## orthorhombic LaRh2GeN (space group No. 63)
r²SCAN results
imaginary part of the dielectric constant due to interband transitions at 0.5 eV: 84
imaginary part of the dielectric constant due to interband transitions at 0.75 eV: 47
imaginary part of the dielectric constant due to interband transitions at 1 eV: 30
imaginary part of the dielectric constant due to interband transitions at 1.25 eV: 26
imaginary part of the dielectric constant due to interband transitions at 1.5 eV: 20
imaginary part of the dielectric constant due to interband transitions at 2 eV: 15

## CuZnP (space group C2)
r²SCAN results
imaginary part of the dielectric constant due to interband transitions at 0.5 eV: 0.01
imaginary part of the dielectric constant due to interband transitions at 0.75 eV: 0.02
imaginary part of the dielectric constant due to interband transitions at 1 eV: 0.44
imaginary part of the dielectric constant due to interband transitions at 1.25 eV: 1.4
imaginary part of the dielectric constant due to interband transitions at 1.5 eV: 4.5
imaginary part of the dielectric constant due to interband transitions at 2 eV: 12

## monoclinic Au5In (space group No. 12)
r²SCAN results
imaginary part of the dielectric constant due to interband transitions at 0.5 eV: 63
imaginary part of the dielectric constant due to interband transitions at 0.75 eV: 33
imaginary part of the dielectric constant due to interband transitions at 1 eV: 15
imaginary part of the dielectric constant due to interband transitions at 1.25 eV: 6.9
imaginary part of the dielectric constant due to interband transitions at 1.5 eV: 5.0
imaginary part of the dielectric constant due to interband transitions at 2 eV: 7.8

## trigonal BiAlAsO6 (space group No. 163)
r²SCAN results
imaginary part of the dielectric constant due to interband transitions at 3 eV: 2.8
imaginary part of the dielectric constant due to interband transitions at 5 eV: 0.85

## ScMg2Zr2 (space group I4/mmm)
r²SCAN results
imaginary part of the dielectric constant due to interband transitions at 3 eV: 13
imaginary part of the dielectric constant due to interband transitions at 5 eV: 4.1

## orthorhombic La4Rh3Pd (space group No. 25)
r²SCAN results
imaginary part of the dielectric constant due to interband transitions at 3 eV: 15
imaginary part of the dielectric constant due to interband transitions at 5 eV: 8.1

## hexagonal LaAlBi2 (space group No. 191)
r2SCAN+rVV10 results
imaginary part of the dielectric constant due to interband transitions at 3 eV: 18
imaginary part of the dielectric constant due to interband transitions at 5 eV: 8.2

## orthorhombic ErPdSn (space group No. 62)
r²SCAN results
imaginary part of the dielectric constant due to interband transitions at 0.5 eV: 32
imaginary part of the dielectric constant due to interband transitions at 0.75 eV: 17
imaginary part of the dielectric constant due to interband transitions at 1 eV: 18
imaginary part of the dielectric constant due to interband transitions at 1.25 eV: 19
imaginary part of the dielectric constant due to interband transitions at 1.5 eV: 17
imaginary part of the dielectric constant due to interband transitions at 2 eV: 14

## ScHf3 (space group Pmm2)
r²SCAN results
imaginary part of the dielectric constant due to interband transitions at 0.5 eV: 42
imaginary part of the dielectric constant due to interband transitions at 0.75 eV: 37
imaginary part of the dielectric constant due to interband transitions at 1 eV: 37
imaginary part of the dielectric constant due to interband transitions at 1.25 eV: 27
imaginary part of the dielectric constant due to interband transitions at 1.5 eV: 22
imaginary part of the dielectric constant due to interband transitions at 2 eV: 20

## orthorhombic ordered VW0.5Mo1.5 (space group No. 65)
r²SCAN results
imaginary part of the dielectric constant due to interband transitions at 0.5 eV: 68
imaginary part of the dielectric constant due to interband transitions at 0.75 eV: 49
imaginary part of the dielectric constant due to interband transitions at 1 eV: 39
imaginary part of the dielectric constant due to interband transitions at 1.25 eV: 38
imaginary part of the dielectric constant due to interband transitions at 1.5 eV: 33
imaginary part of the dielectric constant due to interband transitions at 2 eV: 26

## tetragonal Ti2IrPdCu2Ga2 (space group No. 115)
r²SCAN results
imaginary part of the dielectric constant due to interband transitions at 0.5 eV: 16
imaginary part of the dielectric constant due to interband transitions at 0.75 eV: 5.3
imaginary part of the dielectric constant due to interband transitions at 1 eV: 30
imaginary part of the dielectric constant due to interband transitions at 1.25 eV: 31
imaginary part of the dielectric constant due to interband transitions at 1.5 eV: 23
imaginary part of the dielectric constant due to interband transitions at 2 eV: 23

## orthorhombic Ni2S (space group No. 36)
r²SCAN results
imaginary part of the dielectric constant due to interband transitions at 3 eV: 14
imaginary part of the dielectric constant due to interband transitions at 5 eV: 4.8

## monoclinic Cu5AgAl6 (space group No. 10)
r²SCAN results
imaginary part of the dielectric constant due to interband transitions at 0.5 eV: 57
imaginary part of the dielectric constant due to interband transitions at 0.75 eV: 37
imaginary part of the dielectric constant due to interband transitions at 1 eV: 47
imaginary part of the dielectric constant due to interband transitions at 1.25 eV: 47
imaginary part of the dielectric constant due to interband transitions at 1.5 eV: 46
imaginary part of the dielectric constant due to interband transitions at 2 eV: 40

## cubic Sr2Ca6IrPt (space group No. 225)
r²SCAN results
imaginary part of the dielectric constant due to interband transitions at 0.5 eV: 19
imaginary part of the dielectric constant due to interband transitions at 0.75 eV: 31
imaginary part of the dielectric constant due to interband transitions at 1 eV: 39
imaginary part of the dielectric constant due to interband transitions at 1.25 eV: 20
imaginary part of the dielectric constant due to interband transitions at 1.5 eV: 11
imaginary part of the dielectric constant due to interband transitions at 2 eV: 10

## tetragonal Co2NiPd (space group No. 129)
r²SCAN results
imaginary part of the dielectric constant due to interband transitions at 3 eV: 13
imaginary part of the dielectric constant due to interband transitions at 5 eV: 4.4

## Zr3NiRhIrAl3 (space group P-6)
r²SCAN results
imaginary part of the dielectric constant due to interband transitions at 3 eV: 15
imaginary part of the dielectric constant due to interband transitions at 5 eV: 10

## orthorhombic SrPdAg (space group No. 63)
r²SCAN results
imaginary part of the dielectric constant due to interband transitions at 0.5 eV: 48
imaginary part of the dielectric constant due to interband transitions at 0.75 eV: 23
imaginary part of the dielectric constant due to interband transitions at 1 eV: 16
imaginary part of the dielectric constant due to interband transitions at 1.25 eV: 13
imaginary part of the dielectric constant due to interband transitions at 1.5 eV: 11
imaginary part of the dielectric constant due to interband transitions at 2 eV: 7.8

## orthorhombic Sc2InN (space group No. 63)
r²SCAN results
imaginary part of the dielectric constant due to interband transitions at 3 eV: 14
imaginary part of the dielectric constant due to interband transitions at 5 eV: 7.8

## orthorhombic LaRh (space group No. 62)
r²SCAN results
imaginary part of the dielectric constant due to interband transitions at 3 eV: 18
imaginary part of the dielectric constant due to interband transitions at 5 eV: 8.1

## trigonal Zr4Sb2AsP (space group No. 164)
r²SCAN results
imaginary part of the dielectric constant due to interband transitions at 0.5 eV: 56
imaginary part of the dielectric constant due to interband transitions at 0.75 eV: 40
imaginary part of the dielectric constant due to interband transitions at 1 eV: 32
imaginary part of the dielectric constant due to interband transitions at 1.25 eV: 28
imaginary part of the dielectric constant due to interband transitions at 1.5 eV: 22
imaginary part of the dielectric constant due to interband transitions at 2 eV: 16

## tetragonal La2Ag3ZnSn4 (space group No. 115)
r²SCAN results
imaginary part of the dielectric constant due to interband transitions at 0.5 eV: 29
imaginary part of the dielectric constant due to interband transitions at 0.75 eV: 32
imaginary part of the dielectric constant due to interband transitions at 1 eV: 23
imaginary part of the dielectric constant due to interband transitions at 1.25 eV: 26
imaginary part of the dielectric constant due to interband transitions at 1.5 eV: 25
imaginary part of the dielectric constant due to interband transitions at 2 eV: 23

## rhombohedral Li4RhH6 (space group No. 167)
r²SCAN results
imaginary part of the dielectric constant due to interband transitions at 0.5 eV: 15
imaginary part of the dielectric constant due to interband transitions at 0.75 eV: 13
imaginary part of the dielectric constant due to interband transitions at 1 eV: 6.3
imaginary part of the dielectric constant due to interband transitions at 1.25 eV: 9.9
imaginary part of the dielectric constant due to interband transitions at 1.5 eV: 7.0
imaginary part of the dielectric constant due to interband transitions at 2 eV: 0.46

## orthorhombic La3Rh3Zn (space group No. 63)
r²SCAN results
imaginary part of the dielectric constant due to interband transitions at 0.5 eV: 72
imaginary part of the dielectric constant due to interband transitions at 0.75 eV: 47
imaginary part of the dielectric constant due to interband transitions at 1 eV: 37
imaginary part of the dielectric constant due to interband transitions at 1.25 eV: 26
imaginary part of the dielectric constant due to interband transitions at 1.5 eV: 23
imaginary part of the dielectric constant due to interband transitions at 2 eV: 22

## monoclinic La2YScSb4 (space group No. 10)
r2SCAN+rVV10 results
imaginary part of the dielectric constant due to interband transitions at 3 eV: 12
imaginary part of the dielectric constant due to interband transitions at 5 eV: 9.2

## rhombohedral Ca2Ni3Cu (space group No. 166)
r²SCAN results
imaginary part of the dielectric constant due to interband transitions at 0.5 eV: 44
imaginary part of the dielectric constant due to interband transitions at 0.75 eV: 57
imaginary part of the dielectric constant due to interband transitions at 1 eV: 46
imaginary part of the dielectric constant due to interband transitions at 1.25 eV: 32
imaginary part of the dielectric constant due to interband transitions at 1.5 eV: 25
imaginary part of the dielectric constant due to interband transitions at 2 eV: 15

## tetragonal ScPt9Sb2 (space group No. 123)
r²SCAN results
imaginary part of the dielectric constant due to interband transitions at 0.5 eV: 26
imaginary part of the dielectric constant due to interband transitions at 0.75 eV: 33
imaginary part of the dielectric constant due to interband transitions at 1 eV: 24
imaginary part of the dielectric constant due to interband transitions at 1.25 eV: 26
imaginary part of the dielectric constant due to interband transitions at 1.5 eV: 23
imaginary part of the dielectric constant due to interband transitions at 2 eV: 29

## ErPt2Si2 (space group P4/nmm)
r²SCAN results
imaginary part of the dielectric constant due to interband transitions at 0.5 eV: 41
imaginary part of the dielectric constant due to interband transitions at 0.75 eV: 21
imaginary part of the dielectric constant due to interband transitions at 1 eV: 17
imaginary part of the dielectric constant due to interband transitions at 1.25 eV: 18
imaginary part of the dielectric constant due to interband transitions at 1.5 eV: 18
imaginary part of the dielectric constant due to interband transitions at 2 eV: 11

## orthorhombic Ca3MgAu3 (space group No. 63)
r²SCAN results
imaginary part of the dielectric constant due to interband transitions at 0.5 eV: 112
imaginary part of the dielectric constant due to interband transitions at 0.75 eV: 53
imaginary part of the dielectric constant due to interband transitions at 1 eV: 31
imaginary part of the dielectric constant due to interband transitions at 1.25 eV: 18
imaginary part of the dielectric constant due to interband transitions at 1.5 eV: 13
imaginary part of the dielectric constant due to interband transitions at 2 eV: 9.0

## tetragonal Pd2PtAg9 (space group No. 123)
r²SCAN results
imaginary part of the dielectric constant due to interband transitions at 0.5 eV: 7.4
imaginary part of the dielectric constant due to interband transitions at 0.75 eV: 8.7
imaginary part of the dielectric constant due to interband transitions at 1 eV: 12
imaginary part of the dielectric constant due to interband transitions at 1.25 eV: 11
imaginary part of the dielectric constant due to interband transitions at 1.5 eV: 15
imaginary part of the dielectric constant due to interband transitions at 2 eV: 11

## monoclinic BaLa2Ni4Ga2 (space group No. 12)
r²SCAN results
imaginary part of the dielectric constant due to interband transitions at 0.5 eV: 71
imaginary part of the dielectric constant due to interband transitions at 0.75 eV: 46
imaginary part of the dielectric constant due to interband transitions at 1 eV: 32
imaginary part of the dielectric constant due to interband transitions at 1.25 eV: 25
imaginary part of the dielectric constant due to interband transitions at 1.5 eV: 20
imaginary part of the dielectric constant due to interband transitions at 2 eV: 18

## hexagonal La2Mg6Zn3 (space group No. 189)
r²SCAN results
imaginary part of the dielectric constant due to interband transitions at 0.5 eV: 103
imaginary part of the dielectric constant due to interband transitions at 0.75 eV: 77
imaginary part of the dielectric constant due to interband transitions at 1 eV: 52
imaginary part of the dielectric constant due to interband transitions at 1.25 eV: 27
imaginary part of the dielectric constant due to interband transitions at 1.5 eV: 19
imaginary part of the dielectric constant due to interband transitions at 2 eV: 15

## orthorhombic CaYAu2In4 (space group No. 38)
r²SCAN results
imaginary part of the dielectric constant due to interband transitions at 0.5 eV: 38
imaginary part of the dielectric constant due to interband transitions at 0.75 eV: 23
imaginary part of the dielectric constant due to interband transitions at 1 eV: 35
imaginary part of the dielectric constant due to interband transitions at 1.25 eV: 36
imaginary part of the dielectric constant due to interband transitions at 1.5 eV: 35
imaginary part of the dielectric constant due to interband transitions at 2 eV: 27